Formula	Space group	System	Theory	Remark	Maximum host-atom displacement Δr_max [Å]
PtNi5Al6	Pmmm, No. 47	neutral antisite Pt on the Al sublattice (Pt_Al) (next to 6 Al and 8 Ni), 24-atom cell	DFT-r2SCAN	-	0.158
In2Al2N3Sb	Pm	neutral In vacancy (site 2 of 4), 32-atom cell	DFT-r2SCAN	doubtful: a reported test of magnetic order or of stability may not show what is said of it	0.831
WRuIr2O8	Cmm2, No. 35	neutral interstitial H atom (H_i), 24-atom cell	DFT-r2SCAN	-	0.319
Ba4Ga	I4/m	neutral Ba vacancy, 25-atom cell	DFT-r2SCAN	-	0.848
Pd4Ge	Cmmm, No. 65	neutral interstitial H atom (H_i), 30-atom cell	DFT-r2SCAN	-	0.054
CsInBr3	R-3, No. 148	neutral native In interstitial (In_i), 30-atom cell	DFT-r2SCAN	-	1.517
LuPt2Si2	P4/nmm	neutral Lu interstitial, 30-atom cell	DFT-r2SCAN	-	2.465
Pb3CdSnS5	Cm	neutral H interstitial, 30-atom cell	DFT-r2SCAN	-	0.347
RbAuC2	P4/mmm, No. 123	neutral interstitial Cu atom (Cu_i), 32-atom cell	DFT-r2SCAN	-	0.982
Ga3BAs4	P3m1, No. 156	neutral interstitial H atom (H_i), 32-atom cell	DFT-r2SCAN	-	0.535
Hf2Pd	Fd-3m, No. 227	neutral native Pd interstitial (Pd_i), 24-atom cell	DFT-r2SCAN	-	0.996
SrRu2GeP	I4mm, No. 107	neutral native Ge interstitial (Ge_i), 25-atom cell	DFT-r2SCAN	-	0.672
Ba2Pd6BSb	C2/m, No. 12	neutral antisite B on the Pd sublattice (B_Pd), 30-atom cell	DFT-r2SCAN	-	0.691
Hf3Ti2W3C4	P3m1, No. 156	neutral antisite W on the Hf sublattice (W_Hf) (site 2 of 3), 48-atom cell	DFT-r2SCAN	doubtful: the cells may differ in a second way, such as a distortion that only some of them made, so their differences needn't come from the stated change	0.222
RbKCd2As2	P4mm	neutral Cd interstitial, 24-atom cell	DFT-r2SCAN	-	0.480
Ti2Nb3CN4	P-6m2, No. 187	neutral native C interstitial (C_i), 40-atom cell	DFT-r2SCAN	-	1.668
Mg8Rh2Au	P-1, No. 2	neutral interstitial N atom (N_i), 33-atom cell	DFT-r2SCAN	-	0.318
Zr10CrSb4As	C2, No. 5	neutral native Sb interstitial (Sb_i), 32-atom cell	DFT-r2SCAN	-	2.068
TiRuO3	R-3, No. 148	neutral interstitial B atom (B_i), 40-atom cell	DFT-r2SCAN	-	1.391
lutetium(III) hydride	P-3c1, No. 165	neutral interstitial O atom (O_i), 24-atom cell	DFT-PBEsol	-	1.442
Th7Te12	P-6	neutral N interstitial, 38-atom cell	DFT-r2SCAN	-	0.379
LaAg5	F-43m	neutral B interstitial, 24-atom cell	DFT-r2SCAN	-	0.489
Be2Hf	P6/mmm, No. 191	neutral interstitial N atom (N_i), 36-atom cell	DFT-r2SCAN	-	0.178
Ba2InGa7	P-4m2, No. 115	neutral interstitial O atom (O_i), 30-atom cell	DFT-r2SCAN	-	0.404